formula & space group & theory & remark & cell volume per atom [A^3/atom] \\
\hline
Zr$_6$GaBi$_2$ & No. 189 & PBEsol & - & 22.1 \\
ordered Y$_3$As$_{0.5}$Sb$_{1.5}$Bi & No. 5 & SevenNet-l3i5 (machine-learned potential) & - & 29.8 \\
YAgSe$_2$ & No. 164 & PBEsol & - & 22.9 \\
Ir4Bi3AsS4 & R3 & PET-OMAD-S (machine-learned potential) & - & 18.5 \\
Rb$_2$TeBr$_4$I$_2$ & No. 87 & PET-MAD-S 1.6+D3(BJ) (machine-learned potential) & - & 37.1 \\
ordered CdS$_{0.2}$Te$_{0.8}$ & No. 44 & HSE06 & - & 33.1 \\
Sc6ON4 & C2/m & HSE06 & - & 12.4 \\
PbSi$_3$C$_2$Ge$_2$ & No. 42 & r²SCAN & - & 17.1 \\
YPdAs & Pnma & PBEsol & - & 18.6 \\
triclinic Br3K2Rb & P1 & r2SCAN+D4 & - & 37.6 \\
ordered Ta$_{0.25}$Nb$_{0.75}$Zn$_3$ & No. 187 & PBEsol & - & 15.1 \\
ordered K$_{0.5}$Na$_{0.5}$RuO$_3$ & No. 15 & MACE-MPA-0 (machine-learned potential) & not the ground state; doubtful: it relaxed to a cell whose proportions differ from the given one's by over 8% & 18.5 \\